TaSi₇C₈ (space group No. 160) by PET-OMat-S (machine-learned potential) → shear modulus (Hill average) 131.3 GPa, Young's modulus (Hill average) 324.1 GPa, elastic constant C11 430.6 GPa, elastic constant C12 96.50 GPa, elastic constant C13 76.51 GPa, elastic constant C33 472.1 GPa
AlAgCu₂ (space group No. 10) by PET-OMat-S (machine-learned potential) → shear modulus (Hill average) 32.27 GPa, Young's modulus (Hill average) 88.62 GPa, Poisson's ratio (Hill average) 0.373, longitudinal speed of sound in a polycrystal 4.552 km/s, transverse speed of sound in a polycrystal 2.049 km/s, elastic Debye temperature 284.5 K